* GaP, Pt atom occupying a Ga lattice site (Pt_Ga), most favourable atomic arrangement for each defect charge: HSE (remark: the spin is unsure; it may have changed its form; not checked against measurements) E_form(ε = +1%) − E_form(ε = 0), uniaxial σ ∥ [110], q = +1, EF = EV, lowest-energy orientation -63 meV